According to r2SCAN, an O atom (bonded to 1 In, 1 Ga and 1 Zn; 3.79 Å from the defect) at interstitial H (charge -1; as a hydroxyl; nearest metals Zn at 2.3 Å, Zn at 2.5 Å, In at 2.8 Å, In at 2.8 Å and Zn at 2.9 Å) in amorphous indium gallium zinc oxide with an atomic ratio of In:Ga:Zn = 3:1:2 (remark: such values missed their lab check; a learned potential made the glass; it may ionize in a larger cell; metals trap two of the electrons, and in HSE06 such forms are almost never as stable as charge +1) has a C_Q (e²qQ/h) of ¹⁷O of -4.92 MHz and a quadrupolar asymmetry of 0.86.
According to rev-vdW-DF2, CH2 on Mo(110) with 7.1 preadsorbed CH3 per nm² (1.12 nm² cell) (remark: this method missed its lab check on clean surfaces; the layer rearranges into a higher form than its reference, and a lower one may exist) has a formation energy w.r.t. CH4(g) + H2(g) of 0.77 eV and an E_ads − E_ads(clean surface), positive if weaker of 0.53 eV.
According to LAK on r2SCAN geometries, an O atom (bonded to 1 In, 1 Ga and 1 Zn at 1.82 to 2.17 Å) in amorphous indium gallium zinc oxide with an atomic ratio of In:Ga:Zn = 1:3:2 (defect-free, quenched sample 1) (remark: such values missed their lab check; a learned potential made the glass) has a C_Q (e²qQ/h) of ¹⁷O of 4.99 MHz.
At the r2SCAN+rVV10 level, a surface Ge atom (bonded to 3 Ge, and to Mo of the adsorbate; 0.5 Å below the adsorbate-free surface's top heavy atom; one of 2 alike) beside reacted Mo(CO)6 (split into C5MoO5 (on Ge) and CO (on Ge)) on p(2×2) asymmetric-dimer reconstruction of clean Ge(100) (coverage 0.78 per nm²) (remark: other products may be lower) shows a minimum bond distance r_min(Ge–Ge) of 2.42 Å, a longest Ge–Ge bond length of 2.48 Å and a d(Ge–Mo_ads) of 2.84 Å.
According to r2SCAN+rVV10 with HSE06 band edges, a germanium-for-selenium substitution (Ge_Se) in 2H-MoSe2 (in the growth that favours it most, with chemical potentials relative to the elements of 0 eV for Ge and -0.86 eV for Se) (remark: not checked against measurements) has a defect formation energy at the valence band maximum (q = -1) of 2.51 eV, a defect formation energy at the valence band maximum (q = -2) of 3.57 eV and a formation energy with the Fermi level at midgap of 1.81 eV.
According to rev-vdW-DF2//r2SCAN+rVV10, the etch step (*O)3Si(OH) + H2O(g) → (*O)2Si(OH)2 + *OH (H2O breaking the Si-O back bond) on amorphous SiO2 surface bearing 4.1 OH per square nanometre (at a site where one Si atom starts bonded to O at 1.60, O at 1.63, O at 1.64, O at 1.64 Å, 1.45 nm² cell) (remark: r2SCAN+rVV10 missed its lab check on barriers; a higher saddle may lie on the way; one patch of a glass that a learned potential made; one site of one small amorphous model; the surface is metastable, as it has a lower form) has an E_a from the adsorbed state of 1.51 eV, a saddle-point energy relative to the separated reactants of 0.94 eV and an E_b,rev of 1.76 eV.
According to r2SCAN, V on Ta's site in amorphous Ru50Ta50 (mean over sites) (remark: not checked against measurements; a learned potential made the glass; only 2 sites gave a value; sites were chosen for an easy hop of the host's atom) has a jump barrier into an adjacent tantalum vacancy of 0.70 eV.
At the HSE06 level, amorphous indium zinc oxide (In:Zn = 5:1 in atomic ratio) with interstitial hydrogen (mean over 4 sites with 1 In + 1 Zn around the site) (remark: a learned potential made the glass; not checked against measurements; in r2SCAN it would probably ionise first at some sites; a larger cell would probably lower r2SCAN's barrier at some sites) shows a ΔE‡ of the lowest-barrier H hop among metals, defect charge -1 of 0.63 eV.